orthorhombic NbZrN<sub>2</sub> [Pmm2]; r2SCAN; density of states within about 0.2 eV of the Fermi level: 0.511 states/eV per atom; mean Fermi velocity: 3.421 10⁵ m/s